Computed values

β-N₄Si₃, P_Si-C_N associate, charge +1, spin 1/2, on the N site with 3 Si at a mean 1.73 Å, about Cs symmetry, nucleus: Si with 4 N at 1.72 to 1.78 Å, 4.28 Å from the atom with the most spin, mean of 2 alike / DD-PBE0 on HSE06 geometries (remark: the isotropic part lacks core polarization) / isotropic ²⁹Si hyperfine coupling a: -1.90 MHz / axial ²⁹Si hyperfine coupling b (A∥ = a + 2b): -0.48 MHz
diamond cubic Si (Fd-3m), C on Si's site next to Zn on Si's site, charge -1, spin 1/2, about Cs symmetry, nucleus: Si with 3 Si at 2.34 to 2.36 Å and 1 Zn at 2.42 Å, 3.78 Å from the atom with the most spin / r2SCAN on HSE06 geometries (remark: rough, as it's sensitive to the k-mesh; the isotropic part lacks core polarization) / isotropic ²⁹Si hyperfine coupling a: 6.32 MHz / axial ²⁹Si hyperfine coupling b (A∥ = a + 2b): -0.91 MHz
low quartz (O₂Si), Sn_Si-N_O associate, charge 0, spin 1/2, about C1 symmetry, nucleus: Si with 3 O at 1.60 to 1.62 Å and 1 N at 1.71 Å, 1.71 Å from the atom with the most spin / PBEsol on HSE06 geometries (remark: the isotropic part lacks core polarization) / isotropic ²⁹Si hyperfine coupling a: 35.3 MHz / axial ²⁹Si hyperfine coupling b (A∥ = a + 2b): 0.83 MHz
3C-CSi, V_Si-V_C associate, 3C polytype, charge 0, spin 1, about C3v symmetry, nucleus: Si with 4 C at 1.83 to 1.91 Å, 1.83 Å from the atom with the most spin, mean of 3 alike / r2SCAN on HSE06 geometries (remark: the isotropic part lacks core polarization) / isotropic ²⁹Si hyperfine coupling a: 12.1 MHz / axial ²⁹Si hyperfine coupling b (A∥ = a + 2b): 0.13 MHz